{"compound": "Ge-doped m-ZrO2 (P21/c), 6.25 cat% Ge", "system": "clamped to the polar phase's (001) plane at +2% biaxial strain, in its own lowest orientation, one quasi-random Zr30Ge2O64 cell", "method": "HSE06 on r2SCAN+rVV10 geometries", "remark": "not checked against measurements", "energy relative to the polar orthorhombic Pca2_1 film [meV per formula unit]": -81.6}
{"compound": "tetragonal (P42/nmc) Hf0.5Zr0.5O2:Y with Y at a cation-site fraction of 6.25% and compensating V_O at an O-site fraction of 1.56%", "system": "clamped to the polar phase's (111) plane at -2% biaxial strain, in its own lowest orientation, one quasi-random Hf15Zr15Y2O63 cell", "method": "r2SCAN meta-GGA", "remark": "the same calculation in r2SCAN+rVV10 missed its lab check; the tetragonal cell is distorted, and is tetragonal only on average", "energy relative to the polar orthorhombic Pca2_1 film [meV per formula unit]": 1.1}
{"compound": "t-phase Hf0.5Zr0.5O2 (space group P42/nmc) with 6.25 cation% Ti", "system": "clamped to the polar phase's (111) plane at -2% biaxial strain, in its own lowest orientation, one quasi-random Hf15Zr15Ti2O64 cell", "method": "r2SCAN+rVV10", "remark": "this method missed its lab check; the tetragonal cell is distorted, and is tetragonal only on average", "energy relative to the polar orthorhombic Pca2_1 film [meV per formula unit]": 4.7}
{"compound": "P21/c Hf0.5Zr0.5O2 with 6.25% of the cations replaced by La, charge-balanced by O vacancies at 1.56% site concentration", "system": "clamped to the polar phase's (111) plane at +3% biaxial strain, in its own lowest orientation, one quasi-random Hf15Zr15La2O63 cell", "method": "r2SCAN meta-GGA", "remark": "not checked against measurements", "energy relative to the polar orthorhombic Pca2_1 film [meV per formula unit]": -32.2}
{"compound": "t-phase HfO2 (space group P42/nmc) with 6.25 cation% Si", "system": "clamped to the polar phase's (001) plane at -2% biaxial strain, in its own lowest orientation, one quasi-random Hf30Si2O64 cell", "method": "DFT (PBEsol)", "remark": "the same calculation in r2SCAN+rVV10 missed its lab check; the tetragonal cell is distorted, and is tetragonal only on average", "energy relative to the polar orthorhombic Pca2_1 film [meV per formula unit]": -25.3}
{"compound": "tetragonal (P42/nmc) ZrO2 with Ca on 3.12% of the cation sites and compensating vacancies on 1.56% of the O sites", "system": "clamped to the polar phase's (001) plane at -1% biaxial strain, in its own lowest orientation, one quasi-random Zr31CaO63 cell", "method": "DFT (PBEsol)", "remark": "the same calculation in r2SCAN+rVV10 missed its lab check", "energy relative to the polar orthorhombic Pca2_1 film [meV per formula unit]": 13.8}
{"compound": "Ce-doped antipolar orthorhombic Pbca HfO2 with 6.25% of the cation sites occupied by Ce", "system": "clamped to the polar phase's (001) plane at +2% biaxial strain, in its own lowest orientation, one quasi-random Hf30Ce2O64 cell", "method": "r2SCAN+rVV10", "remark": "not checked against measurements", "energy relative to the polar orthorhombic Pca2_1 film [meV per formula unit]": -20.8}
{"compound": "HfO2 in the polar orthorhombic Pca2_1 phase", "system": "clamped to the polar phase's (101) plane at -3% biaxial strain, in its own lowest orientation", "method": "DFT-LDA", "remark": "not checked against measurements", "energy relative to the polar orthorhombic Pca2_1 film [meV per formula unit]": 0.0}
{"compound": "polar orthorhombic (Pca21) Hf0.5Zr0.5O2 with Sc on 6.25% of the cation sites and compensating vacancies on 1.56% of the O sites", "system": "clamped to the polar phase's (001) plane at +1% biaxial strain, in its own lowest orientation, one quasi-random Hf15Zr15Sc2O63 cell", "method": "r2SCAN meta-GGA", "remark": "not checked against measurements", "energy relative to the polar orthorhombic Pca2_1 film [meV per formula unit]": -5.5}
{"compound": "P21/c Hf0.5Zr0.5O2 with 3.12% of the cations replaced by Ca, charge-balanced by O vacancies at 1.56% site concentration", "system": "clamped to the polar phase's (001) plane at 0% biaxial strain, in its own lowest orientation, one quasi-random Zr16Hf15CaO63 cell", "method": "r2SCAN+rVV10", "remark": "not checked against measurements", "energy relative to the polar orthorhombic Pca2_1 film [meV per formula unit]": -26.5}
{"compound": "P21/c Hf0.5Zr0.5O2 with 6.25% of the cations replaced by Gd, charge-balanced by O vacancies at 1.56% site concentration", "system": "clamped to the polar phase's (001) plane at 0% biaxial strain, in its own lowest orientation, one quasi-random Hf15Zr15Gd2O63 cell", "method": "DFT-LDA", "remark": "not checked against measurements", "energy relative to the polar orthorhombic Pca2_1 film [meV per formula unit]": -21.8}
{"compound": "polar orthorhombic (Pca21) ZrO2 with Mg on 3.12% of the cation sites and compensating vacancies on 1.56% of the O sites", "system": "clamped to the polar phase's (001) plane at -1% biaxial strain, in its own lowest orientation, one quasi-random Zr31MgO63 cell", "method": "DFT-LDA", "remark": "not checked against measurements", "energy relative to the polar orthorhombic Pca2_1 film [meV per formula unit]": 0.0}
{"compound": "t-phase Hf0.5Zr0.5O2 (space group P42/nmc) with 6.25 cation% Si", "system": "clamped to the polar phase's (111) plane at 0% biaxial strain, in its own lowest orientation, one quasi-random Hf15Zr15Si2O64 cell", "method": "DFT-LDA", "remark": "the same calculation in r2SCAN+rVV10 missed its lab check; the tetragonal cell is distorted, and is tetragonal only on average", "energy relative to the polar orthorhombic Pca2_1 film [meV per formula unit]": -22.2}
{"compound": "monoclinic ZrO2 (P21/c)", "system": "clamped to the polar phase's (111) plane at +1% biaxial strain, in its own lowest orientation", "method": "r2SCAN+rVV10", "remark": "not checked against measurements", "energy relative to the polar orthorhombic Pca2_1 film [meV per formula unit]": 20.3}
{"compound": "polar orthorhombic (Pca21) HfO2 with Mg on 3.12% of the cation sites and compensating vacancies on 1.56% of the O sites", "system": "clamped to the polar phase's (001) plane at -2% biaxial strain, in its own lowest orientation, one quasi-random Hf31MgO63 cell", "method": "r2SCAN+rVV10", "remark": "not checked against measurements", "energy relative to the polar orthorhombic Pca2_1 film [meV per formula unit]": -25.6}
{"compound": "polar orthorhombic (Pca21) HfO2 with Ba on 3.12% of the cation sites and compensating vacancies on 1.56% of the O sites", "system": "clamped to the polar phase's (111) plane at -3% biaxial strain, in its own lowest orientation, one quasi-random Hf31BaO63 cell", "method": "HSE06 on r2SCAN+rVV10 geometries", "remark": "not checked against measurements", "energy relative to the polar orthorhombic Pca2_1 film [meV per formula unit]": 0.0}